Task: estimate the ωB97X-D3(BJ) result for gaseous SiEt(OMe) (name: ethyl(methoxo)silicon).
Answer: Hirshfeld charge on the Si atom 0.23 e, Hirshfeld charge on the ethyl ligand -0.10 e and Hirshfeld charge on the methoxo ligand -0.13 e

Q: What does ωB97X-D3(BJ) give for gaseous SiF2(NH2) (name: amidodifluorosilicon)?
A: The Hirshfeld charge on the Si atom is 0.44 e, the Hirshfeld charge on each F atom is -0.20 e, the Hirshfeld charge on the amido ligand is -0.04 e, the Hirshfeld spin population on the Si atom is 0.73, the Hirshfeld spin population on each F atom is 0.07 and the Hirshfeld spin population on the amido ligand is 0.14.

Task: estimate the ωB97X-D3(BJ) result for gaseous SiCl2(NH3)⁺ (doublet, cation of: amminedichlorosilicon).
Answer: Hirshfeld charge on the Si atom 0.45 e, Hirshfeld charge on each Cl atom 0.01 e, Hirshfeld charge on the ammine ligand 0.53 e, Hirshfeld spin population on the Si atom 0.69, Hirshfeld spin population on each Cl atom 0.12 and Hirshfeld spin population on the ammine ligand 0.08

Q: What does ωB97X-D3(BJ) give for gaseous Si(vinyl)2 (name: divinylsilicon)?
A: The Hirshfeld charge on the Si atom is 0.20 e and the Hirshfeld charge on each vinyl ligand is -0.10 e.

Q: What does ωB97X-D3(BJ) give for gaseous SiH2(NCMe)⁺ (doublet, cation of: (acetonitrile)dihydridosilicon)?
A: The Hirshfeld charge on the Si atom is 0.51 e, the Hirshfeld charge on each lone H on the central Si is -0.01 e, the Hirshfeld charge on the acetonitrile ligand is 0.51 e, the Hirshfeld spin population on the Si atom is 0.79, the Hirshfeld spin population on each lone H on the central Si is 0.05 and the Hirshfeld spin population on the acetonitrile ligand is 0.10.

Task: estimate the ωB97X-D3(BJ) result for gaseous SiFCl2Br⁺ (doublet, cation of: bromodichlorofluorosilane).
Answer: Hirshfeld charge on the Si atom 0.51 e, Hirshfeld charge on the F atom -0.12 e, least positive Hirshfeld charge on one Cl atom 0.07 e, most positive Hirshfeld charge on one Cl atom 0.14 e, Hirshfeld charge on the Br atom 0.39 e and Hirshfeld spin population on the Si atom 0.01

Q: What does ωB97X-D3(BJ) give for gaseous SiHI2 (name: diiodosilyl radical)?
A: The Hirshfeld charge on the Si atom is 0.17 e, the Hirshfeld charge on the H atom is -0.05 e, the Hirshfeld charge on each I atom is -0.06 e, the Hirshfeld spin population on the Si atom is 0.65, the Hirshfeld spin population on the H atom is 0.06 and the Hirshfeld spin population on each I atom is 0.14.

Q: What does ωB97X-D3(BJ) give for gaseous SiHMe3 (name: trimethylsilane)?
A: The Hirshfeld charge on the Si atom is 0.36 e, the Hirshfeld charge on the lone H on the central Si is -0.10 e and the Hirshfeld charge on each methyl ligand is -0.09 e.